Relaxed structures from a DFT study of Cl on Se's site next to a vacancy of W in WSe2 (P63/mmc); 2H polytype, at the measured lattice

They can include metastable forms, forms that only their symmetry keeps from distorting, and reference structures, such as a clean host or a free molecule. Many lattices were held, and may come from another functional. Learned potentials proposed many of the starting structures, and made any amorphous part.

A supercell with the defect (1 Cl, 47 Se and 23 W atoms, net moment 1 μB), relaxed in r2SCAN:
71
Lattice="-9.846 5.6846 0 -9.846 -5.6846 0 3.282 0 12.96" pbc="T T T"
Se -8.193 -4.736 1.57
Se -13.116 -1.895 1.575
Se -9.833 -1.895 1.574
Se -6.551 -1.893 1.576
Se -3.267 -1.892 1.57
Se -14.754 0.949 1.573
Se -11.477 0.948 1.573
Se -8.192 0.948 1.571
Se -1.632 0.944 1.569
Se -4.911 0.95 1.575
Se -9.834 3.791 1.569
Se -6.553 3.791 1.569
W -9.834 -3.791 3.239
W -6.55 -3.79 3.239
W -14.758 -0.947 3.241
W -11.475 -0.947 3.241
W -8.191 -0.944 3.24
W -4.908 -0.945 3.24
W -1.627 -0.946 3.24
W -13.115 1.897 3.242
W -9.831 1.896 3.237
W -6.551 1.899 3.241
W -3.268 1.896 3.241
W -8.19 4.739 3.235
Se -8.193 -4.738 4.904
Se -13.12 -1.893 4.911
Se -9.834 -1.895 4.903
Se -6.55 -1.895 4.905
Se -3.27 -1.894 4.906
Se -14.757 0.945 4.909
Se -11.472 0.949 4.905
Se -8.192 0.949 4.91
Se -1.63 0.948 4.906
Se -4.914 0.951 4.909
Se -9.832 3.791 4.902
Se -6.554 3.792 4.91
Se -9.896 -3.77 8.038
Se -6.556 -3.828 8.047
Se -8.214 -1.003 8.027
Se -11.474 -0.927 8.045
Se -1.7 -0.914 8.021
Se -13.108 1.893 8.037
Cl -8.355 4.83 8.034
Se -14.804 -0.971 8.143
Se -4.943 -0.949 8.061
Se -9.803 1.93 8.063
Se -6.607 1.919 8.146
Se -3.351 1.937 8.119
W -8.239 -4.731 9.678
W -9.849 -1.895 9.717
W -6.577 -1.932 9.711
W -3.278 -1.908 9.705
W -14.727 0.95 9.73
W -8.161 0.865 9.685
W -11.466 0.959 9.711
W -1.663 0.952 9.721
W -9.89 3.876 9.692
W -13.103 -1.81 9.76
W -4.958 0.904 9.785
Se -8.076 4.642 11.155
Se -9.78 1.946 11.329
Se -9.84 -3.801 11.374
Se -6.584 -3.844 11.363
Se -8.195 -0.978 11.396
Se -4.922 -1.021 11.393
Se -14.705 -0.908 11.431
Se -11.428 -0.908 11.412
Se -1.655 -0.946 11.384
Se -6.544 1.799 11.425
Se -13.089 1.905 11.395
Se -3.3 1.92 11.395

A supercell with the defect (1 Cl, 47 Se and 23 W atoms, net moment 1 μB), relaxed in HSE06:
71
Lattice="-9.846 5.6846 0 -9.846 -5.6846 0 3.282 0 12.96" pbc="T T T"
Se -8.191 -4.734 1.583
Se -13.115 -1.893 1.588
Se -9.831 -1.892 1.587
Se -6.549 -1.892 1.588
Se -3.265 -1.89 1.584
Se -8.191 0.95 1.583
Se -1.628 0.947 1.585
Se -14.752 0.952 1.586
Se -11.475 0.951 1.586
Se -4.908 0.953 1.586
Se -9.831 3.794 1.582
Se -6.55 3.794 1.582
W -9.831 -3.788 3.239
W -6.548 -3.787 3.239
W -14.755 -0.944 3.24
W -11.473 -0.944 3.24
W -8.189 -0.943 3.24
W -4.906 -0.943 3.239
W -1.625 -0.944 3.24
W -13.113 1.899 3.242
W -9.829 1.898 3.237
W -6.549 1.9 3.24
W -3.266 1.898 3.241
W -8.188 4.741 3.235
Se -8.19 -4.735 4.891
Se -13.116 -1.891 4.897
Se -9.832 -1.892 4.891
Se -6.548 -1.893 4.892
Se -3.268 -1.891 4.893
Se -14.755 0.948 4.896
Se -11.47 0.951 4.893
Se -8.189 0.951 4.896
Se -4.911 0.953 4.895
Se -1.627 0.951 4.894
Se -9.829 3.792 4.89
Se -6.551 3.794 4.895
Se -8.218 -1.015 8.038
Se -1.708 -0.909 8.032
Se -13.103 1.894 8.047
Cl -8.376 4.839 8.049
Se -9.908 -3.767 8.05
Se -6.559 -3.829 8.057
Se -4.947 -0.959 8.07
Se -11.47 -0.925 8.055
Se -9.806 1.929 8.071
Se -3.364 1.94 8.14
Se -14.787 -0.964 8.154
Se -6.609 1.899 8.162
W -8.25 -4.729 9.676
W -9.853 -1.896 9.719
W -6.579 -1.939 9.711
W -3.28 -1.909 9.705
W -8.171 0.853 9.681
W -14.726 0.96 9.724
W -11.463 0.959 9.71
W -1.671 0.954 9.724
W -9.899 3.879 9.691
W -13.091 -1.801 9.765
W -4.965 0.88 9.792
Se -8.082 4.641 11.133
Se -6.588 -3.85 11.349
Se -9.781 1.948 11.315
Se -9.848 -3.8 11.364
Se -8.196 -0.983 11.386
Se -4.924 -1.039 11.387
Se -14.69 -0.902 11.417
Se -11.422 -0.902 11.407
Se -1.663 -0.944 11.373
Se -6.545 1.78 11.411
Se -13.088 1.903 11.38
Se -3.309 1.922 11.384

A supercell with the defect (1 Cl, 47 Se and 23 W atoms, net moment 1 μB), relaxed in PBEsol:
71
Lattice="-9.846 5.6846 0 -9.846 -5.6846 0 3.282 0 12.96" pbc="T T T"
Se -8.19 -4.736 1.559
Se -13.112 -1.895 1.568
Se -9.83 -1.894 1.568
Se -6.55 -1.893 1.569
Se -3.266 -1.891 1.563
Se -14.751 0.949 1.565
Se -8.191 0.95 1.564
Se -4.906 0.95 1.57
Se -1.63 0.943 1.564
Se -11.469 0.951 1.565
Se -9.833 3.79 1.565
Se -6.551 3.79 1.561
W -9.83 -3.791 3.235
W -6.548 -3.79 3.234
W -14.755 -0.948 3.234
W -11.471 -0.945 3.237
W -8.187 -0.944 3.238
W -4.906 -0.946 3.238
W -1.625 -0.946 3.238
W -13.112 1.897 3.237
W -9.827 1.897 3.237
W -6.549 1.898 3.237
W -3.263 1.897 3.24
W -8.187 4.74 3.23
Se -8.19 -4.737 4.902
Se -13.117 -1.89 4.91
Se -9.832 -1.895 4.903
Se -6.549 -1.897 4.906
Se -3.269 -1.895 4.907
Se -14.755 0.944 4.906
Se -11.47 0.949 4.906
Se -8.187 0.95 4.911
Se -1.625 0.948 4.907
Se -4.911 0.952 4.908
Se -9.829 3.793 4.903
Se -6.551 3.792 4.905
Se -9.88 -3.764 8.043
Se -8.207 -1.005 8.021
Se -11.461 -0.927 8.044
Se -4.945 -0.944 8.046
Se -1.709 -0.924 8.015
Se -13.128 1.864 8.046
Se -6.546 -3.843 8.06
Se -9.804 1.935 8.074
Se -6.595 1.924 8.122
Se -3.294 1.919 8.062
Cl -8.372 4.839 8.078
Se -14.865 -1.08 8.248
W -8.237 -4.717 9.695
W -13.078 -1.87 9.738
W -9.842 -1.888 9.724
W -6.573 -1.93 9.711
W -3.294 -1.911 9.701
W -8.139 0.871 9.68
W -1.655 0.948 9.717
W -11.47 0.955 9.719
W -9.915 3.893 9.708
W -14.736 0.918 9.768
W -4.884 0.929 9.753
Se -8.152 4.675 11.206
Se -9.774 1.945 11.328
Se -6.502 1.905 11.339
Se -9.842 -3.793 11.386
Se -6.582 -3.831 11.385
Se -8.181 -0.965 11.402
Se -4.926 -0.99 11.385
Se -11.446 -0.916 11.419
Se -1.682 -0.946 11.394
Se -13.088 1.909 11.405
Se -3.268 1.907 11.405
Se -14.719 -0.924 11.451

A supercell with the defect (1 Cl, 47 Se and 23 W atoms, net moment 1 μB), relaxed in RPBE:
71
Lattice="-9.846 5.6846 0 -9.846 -5.6846 0 3.282 0 12.96" pbc="T T T"
Se -8.192 -4.733 1.542
Se -3.267 -1.888 1.544
Se -1.633 0.946 1.547
Se -14.754 0.952 1.548
Se -11.473 0.954 1.548
Se -8.194 0.953 1.546
Se -9.836 3.794 1.546
Se -6.554 3.794 1.546
Se -13.116 -1.892 1.551
Se -9.834 -1.892 1.55
Se -6.552 -1.89 1.553
Se -4.91 0.954 1.552
W -9.833 -3.788 3.238
W -6.55 -3.787 3.238
W -14.757 -0.944 3.239
W -11.474 -0.943 3.24
W -8.191 -0.94 3.24
W -4.908 -0.943 3.24
W -1.627 -0.944 3.24
W -13.115 1.9 3.24
W -9.829 1.9 3.239
W -6.552 1.901 3.241
W -3.267 1.901 3.243
W -8.19 4.743 3.234
Se -8.193 -4.734 4.927
Se -13.121 -1.887 4.936
Se -9.835 -1.892 4.927
Se -6.552 -1.893 4.928
Se -3.271 -1.892 4.93
Se -14.757 0.947 4.932
Se -11.473 0.952 4.928
Se -8.191 0.953 4.936
Se -4.915 0.955 4.932
Se -1.629 0.951 4.929
Se -9.832 3.795 4.927
Se -6.554 3.796 4.931
Se -9.879 -3.773 8.02
Se -6.545 -3.842 8.04
Se -8.209 -1.006 8.001
Se -11.468 -0.936 8.023
Se -4.944 -0.944 8.03
Se -1.7 -0.93 7.992
Se -13.128 1.867 8.024
Se -9.812 1.922 8.039
Cl -8.351 4.822 8.039
Se -6.604 1.925 8.095
Se -3.306 1.919 8.052
Se -14.862 -1.059 8.206
W -8.231 -4.73 9.69
W -13.09 -1.863 9.741
W -9.842 -1.895 9.721
W -6.573 -1.93 9.711
W -3.285 -1.911 9.701
W -11.471 0.949 9.714
W -8.149 0.877 9.672
W -1.653 0.941 9.715
W -9.903 3.871 9.696
W -14.732 0.919 9.767
W -4.905 0.93 9.756
Se -8.114 4.65 11.201
Se -9.779 1.937 11.348
Se -9.837 -3.803 11.401
Se -6.581 -3.835 11.402
Se -8.185 -0.962 11.418
Se -4.923 -0.992 11.404
Se -1.662 -0.953 11.408
Se -11.444 -0.923 11.436
Se -13.085 1.909 11.423
Se -6.513 1.905 11.366
Se -3.273 1.904 11.421
Se -14.713 -0.915 11.478
